Calculated properties

Formula & Case & Theory & Remark & Result \\
\hline
amorphous HfO2 with 6.7 OH per nm² & reaction O-[C3H7Cl2Si]* + Hf(NMe2)4 → O-Hf(NMe2)3* + [C3H7Cl2Si]NMe2* (Hf(NMe2)4 = tetrakis(dimethylamido)hafnium) at a full inhibitor layer of trichloro(propyl)silane (bound by Si(nPr)Cl3 + H* → SiC3H7Cl2* + HCl; 2.5 per nm²), less one molecule per cell,, 1.19 nm² cell & rev-vdW-DF2//r²SCAN+rVV10 & not checked against measurements; a higher saddle may lie on the way; an unconfirmed saddle; one patch of a glass that a learned potential made & transition-state energy (relative to the separated reactants) -0.12 eV; activation barrier (from the adsorbed state) 0.70 eV \\
clean (100) surface of TiN & reaction C4H9S* + H2 → BuSH + H* at a full inhibitor layer of butanethiol (bound by BuSH → C4H9S* + ½ H2; 5.6 per nm²), surface cell area 1.78 nm² & optB88-vdW//r²SCAN+rVV10 & r2SCAN+rVV10 missed its lab check on layers' densities and losses; a higher saddle may lie on the way; an unconfirmed saddle & transition-state energy (relative to the separated reactants) 0.71 eV; largest barrier from a minimum on the path itself 0.25 eV \\
amorphous Al2O3 with 7.2 OH per nm² & reaction O-[C3H7Cl2Si]* + MoCl5 → O-MoCl4* + [C3H7Cl2Si]Cl at a full inhibitor layer of trichloro(propyl)silane (bound by Si(nPr)Cl3 + H* → SiC3H7Cl2* + HCl; 2.7 per nm²), less one molecule per cell,, 1.11 nm² cell & r²SCAN+rVV10 & not checked against measurements; an unconfirmed saddle; one patch of a glass that a learned potential made; the slab has a lower form & transition-state energy (relative to the separated reactants) 0.27 eV; activation barrier (from the adsorbed state) 1.64 eV \\
clean Cu(111) surface & reaction Ru(EtCp)2 → C14H17Ru* + H* (by C-H scission; Ru(EtCp)2 = bis(ethylcyclopentadienyl)ruthenium) at a full inhibitor layer of ethanol (bound by EtOH → C2H5O* + ½ H2; 4.7 per nm²), less one molecule per cell,, surface cell area 1.48 nm² & rev-vdW-DF2//r²SCAN+rVV10 & not checked against measurements; an unconfirmed saddle; the inhibitors move aside, over an unknown barrier & transition-state energy (relative to the separated reactants) 0.97 eV; activation barrier (from the adsorbed state) 1.61 eV; shift of the transition-state energy by the inhibitor (inhibited less uninhibited surface, each at its best site) 0.63 eV \\
clean Ru(0001) surface & reaction Hf(NMe2)4 → C8H23HfN4* + H* (by C-H scission; Hf(NMe2)4 = tetrakis(dimethylamido)hafnium) at a full inhibitor layer of (dimethylamino)trimethylsilane (bound by SiMe3(NMe2) → SiC5H14N* + ½ H2; 1.9 per nm²), surface cell area 1.57 nm² & rev-vdW-DF2//r²SCAN+rVV10 & not checked against measurements; the inhibitors move aside, over an unknown barrier & transition-state energy (relative to the separated reactants) 0.54 eV; activation barrier (from the adsorbed state) 1.12 eV; shift of the transition-state energy by the inhibitor (inhibited less uninhibited surface, each at its best site) 3.37 eV; reaction energy (from the separated reactants to the adsorbed products) -0.05 eV \\
clean W(110) surface & reaction [C6H13S]* + HfCp(NMe2)3 → NMe2* + [C6H13S]Hf(C5H5)(NMe2)2 (HfCp(NMe2)3 = (cyclopentadienyl)tris(dimethylamido)hafnium) at a full inhibitor layer of hexanethiol (bound by HexSH → C6H13S* + ½ H2; 6.1 per nm²), surface cell area 1.48 nm² & rev-vdW-DF2//r²SCAN+rVV10 & not checked against measurements; from a constrained structure, not a true saddle & transition-state energy (relative to the separated reactants) 14.29 eV; activation barrier (from the adsorbed state) 14.63 eV \\
amorphous Si3N4, surface groups: 4.3 NH2/nm² + 4.3 NH/nm² & reaction Mo(CO)6 → Mo(CO)5* + CO at a full inhibitor layer of acetylacetone (enol) (bound by Hacac + NH2* → C5H7O2* + NH3; 3.4 per nm²), less one molecule per cell,, surface cell area 1.16 nm² & ωB97M-V//r²SCAN+rVV10 & not checked against measurements; from a constrained structure, not a true saddle; its edge-sharing tetrahedra may be unusually reactive; one patch of a glass that a learned potential made; the slab has a lower form & transition-state energy (relative to the separated reactants) 1.17 eV; activation barrier (from the adsorbed state) 1.89 eV; shift of the transition-state energy by the inhibitor (inhibited less uninhibited surface, each at its best site) 0.60 eV \\
amorphous SiO2 with 4.1 OH/nm² & reaction [C11H19O2]* + Ru(tmm)(CO)3 → [C11H19O2]Ru(tmm)(CO)2* + CO (Ru(tmm)(CO)3 = tricarbonyl(trimethylenemethane)ruthenium) at a full inhibitor layer of 2,2,6,6-tetramethyl-3,5-heptanedione (enol) (bound by Hthd + OH* → C11H19O2* + H2O; 1.4 per nm²), surface cell area 1.45 nm² & HSE06-D3(BJ)//r²SCAN+rVV10 & not checked against measurements; an unconfirmed saddle; one patch of a glass that a learned potential made; the reference layer relaxed to a lower form; the slab has a lower form & transition-state energy (relative to the separated reactants) 1.99 eV; activation barrier (from the adsorbed state) 2.55 eV \\
hydroxylated monoclinic ZrO2(-111), with 4.5 bridging OH per nm² & reaction [C4H11O3P]* + Ru(tmm)(CO)3 → [C4H11O3P]Ru(tmm)(CO)2* + CO (Ru(tmm)(CO)3 = tricarbonyl(trimethylenemethane)ruthenium) at a full inhibitor layer of butylphosphonic acid (bound by BuPO3H2 + OH* → PC4H10O3* + H2O; 4.5 per nm²), 1.33 nm² cell & rev-vdW-DF2//r²SCAN+rVV10 & not checked against measurements; an unconfirmed saddle; the reference layer relaxed to a lower form & transition-state energy (relative to the separated reactants) 1.74 eV; activation barrier (from the adsorbed state) 2.24 eV \\
amorphous Ta2O5 with 4.7 OH/nm² & reaction O-H* + HfCl4 → O-HfCl3* + HCl at a full inhibitor layer of butylphosphonic acid (bound by BuPO3H2 + OH* → PC4H10O3* + H2O; 4.7 per nm²), less one molecule per cell,, surface cell area 1.27 nm² & rev-vdW-DF2//r²SCAN+rVV10 & not checked against measurements; an unconfirmed saddle; one patch of a glass that a learned potential made; the reference layer relaxed to a lower form; the slab has a lower form & transition-state energy (relative to the separated reactants) 0.73 eV; activation barrier (from the adsorbed state) 2.09 eV; shift of the transition-state energy by the inhibitor (inhibited less uninhibited surface, each at its best site) 1.87 eV \\
clean Mo(110) surface & reaction SiH2(NEt2)2 → C8H21N2Si* + H* (by C-H scission; SiH2(NEt2)2 = bis(diethylamino)silane) at a full inhibitor layer of aniline (bound by aniline → C6H6N* + ½ H2; 2.6 per nm²), surface cell area 1.54 nm² & r²SCAN+rVV10 & not checked against measurements & transition-state energy (relative to the separated reactants) 1.90 eV; activation barrier (from the adsorbed state) 2.68 eV; shift of the transition-state energy by the inhibitor (inhibited less uninhibited surface, each at its best site) 4.85 eV; reaction energy (from the separated reactants to the adsorbed products) 1.60 eV \\